tetragonal pentamolybdenum trisilicide (I4/mcm) was studied in DFT-r2SCAN, where its relative spread of the superconducting gap over the Fermi surface (r2SCAN, with any SOC correction) equals 40 %, its r2SCAN London penetration depth λ_L in the clean limit, including any SOC correction equals 70 nm, its clean-limit coherence length (r2SCAN, with any SOC correction) equals 259 nm, its λ × mean-squared phonon energy equals 299 meV² and its r2SCAN logarithmically averaged phonon energy ħω_log, with the spin-orbit coupling correction if any equals 22.0 meV.

Within DFT-r2SCAN, the zirconium titanium nitride ZrTi3N3 (R3m) is found to have a relative spread of the superconducting gap over the Fermi surface (r2SCAN, with any SOC correction) of 57 %, a r2SCAN London penetration depth λ_L in the clean limit, including any SOC correction of 66 nm, a clean-limit coherence length (r2SCAN, with any SOC correction) of 102 nm, a λ × mean-squared phonon energy from r2SCAN (SOC correction included, if any) of 932 meV² and an ω_log of 33.5 meV.

intermetallic YTcRu (Cmcm) was studied in DFT-r2SCAN, where its relative spread of the superconducting gap over the Fermi surface (r2SCAN, with any SOC correction) equals 48 %, its r2SCAN London penetration depth λ_L in the clean limit, including any SOC correction equals 67 nm, its clean-limit coherence length (r2SCAN, with any SOC correction) equals 90 nm, its λ × mean-squared phonon energy from r2SCAN (SOC correction included, if any) equals 173 meV² and its r2SCAN logarithmically averaged phonon energy ħω_log, with the spin-orbit coupling correction if any equals 14.2 meV.